Simulation summary

[DFT (r2SCAN)] Ru3Al in Fm-3m: mean density of states in a window of roughly ±0.4 eV centred on E_F = 1.106 states/eV per atom
[DFT (PBE)] PtPdSi2 in Pmn21, Sb-for-Si substitution (Sb(Si)) (site 2 of 2), dopant: Sb, 25%: mean density of states in a window of roughly ±0.4 eV centred on E_F = 0.347 states/eV per atom
[DFT (r2SCAN)] Ti3SeS2 in Cm, Hf substituting for Ti (next to 3 S and 3 Se), 1 in 18: mean density of states in a window of roughly ±0.4 eV centred on E_F = 0.254 states/eV per atom
[rSCAN] rock-salt zirconium nitride: mean density of states in a window of roughly ±0.4 eV centred on E_F = 0.314 states/eV per atom
[DFT (PBE)] TaW2N3 in Amm2, C-for-N substitution (C(N)) (next to 6 W), biaxially strained by -1.5% in (100) (hexagonal {0001}), doped with 16.7% carbon: mean density of states in a window of roughly ±0.4 eV centred on E_F = 0.339 states/eV per atom
[DFT (PBEsol)] Ni8GeSi3 in Pm, Ti substituting for Ni (site 5 of 8), 1 in 16: mean density of states in a window of roughly ±0.4 eV centred on E_F = 0.536 states/eV per atom
[PBE+D3(BJ)] NbSSe in P3m1 (remark: doubtful): mean density of states in a window of roughly ±0.4 eV centred on E_F = 0.689 states/eV per atom
[DFT (r2SCAN)] TlAlPSb in P3m1: mean density of states in a window of roughly ±0.4 eV centred on E_F = 0.164 states/eV per atom